Calculated properties

Task: estimate the DFT-r2SCAN result for YPaIr(103) surface [Pnma].
Answer: surface energy σ 1.36 J m-2

Task: estimate the r2SCAN+U result for the (201) facet of bismuth ferrite (BiFeO₃) [P2₁3] (remark: perhaps lowered by a distortion).
Answer: surface energy σ 0.61 J m-2